Simulation summary

Within GGA-PBEsol, PdNiGe (space group P4/nmm) is found to have a formation enthalpy of -0.51 eV/atom.

Within GGA-PBEsol, MgAgInSi (space group Cm) is found to have a formation enthalpy of 0.04 eV/atom.

CsKCd$_2$OSe$_2$ (space group Cm) was studied in MACE-MPA-0 (machine-learned potential), where its formation enthalpy equals -1.05 eV/atom.

Mg$_2$In$_3$ (space group R$\bar{3}$m) was studied in PET-OMat-S (machine-learned potential), where its formation enthalpy equals -0.07 eV/atom.

SnPb$_2$Se$_3$ (space group P$\bar{3}$m1) was studied in HSE, where its formation enthalpy equals -0.53 eV/atom.

Within r²SCAN+SOC, Y4PAsBiSb (space group P2/m) (remark: doubtful: it includes the strain energy of another functional's geometry) is found to have a formation enthalpy of -1.54 eV/atom.

Within HSE06+D3(BJ), Au$_2$CS$_3$ (space group P2$_1$/m) is found to have a formation enthalpy of 0.15 eV/atom.

In$_3$GaBi$_4$S$_4$ (space group P1) was studied in HSE06+D3(BJ), where its formation enthalpy equals -0.44 eV/atom.

Within r²SCAN, TiPdZn$_2$ (space group Pmmn) is found to have a formation enthalpy of -0.41 eV/atom.

SrMg$_6$Y (space group P4/mmm) was studied in LDA, where its formation enthalpy equals -0.02 eV/atom.

Within r²SCAN, Y6In2O (space group Fm-3m) is found to have a formation enthalpy of -1.02 eV/atom.

LaTiAs$_2$ (space group R$\bar{3}$m) was studied in HSE, where its formation enthalpy equals -1.31 eV/atom.